Computed values

compound & symmetry & theory & zz component of the La electric-field-gradient tensor in its principal axis system [×10²¹ V/m²] & quadrupole asymmetry parameter for lanthanum & size of the La NMR quadrupolar coupling CQ [MHz] & highest-frequency La NQR line [MHz] & zz component of the Ag electric-field-gradient tensor in its principal axis system [×10²¹ V/m²] & quadrupole asymmetry parameter for silver \\
\hline
La2AgAu4Al3 & P-4m2 & r2SCAN & -5.65 & 0.49 & 28.2 & 5.88 & 9.20 & 0.00 \\